Simulation summary

Calculations on an α-In2Se3-type monolayer of In2SeTe2 (Se-In-Te-In-Te from the bottom) (relaxed from a polar start, fourfold metal below and sixfold above) with DFT-LDA (remark: not checked against measurements; rough, as the gap is nearly or fully closed; another form is lower than the polar one) yield a vertical distance between the topmost and bottommost atoms of 7.16 Å, a central-anion displacement above the metal mid-height of 0.459 Å, a vertical 2D polarization (up is positive) of -5.96 pC/m and a vacuum-to-vacuum electrostatic potential step (top minus bottom) of -0.673 V.